DFT results

V2RhGa (space group P4/mmm)
functional: DFT (r2SCAN)
largest sphere-integrated spin magnetic moment: 1.12 μB
mean spin splitting ⟨ΔEs⟩ of the filled bands (topmost 1 eV): 0.183 eV
average spin splitting in the lowest 1 eV of unoccupied states: 0.16 eV
maximum current spin polarization: 5 %